Simulation summary

r2SCAN+rVV10//rev-vdW-DF2 gives CHCHCHCH(a) → CHCHCHC(a) + H(a) on the Ru(0001) facet (remark: the same calculation in rev-vdW-DF2 missed its lab check) a forward barrier Ea,fwd, referenced to the adsorbed reactant of 0.23 eV.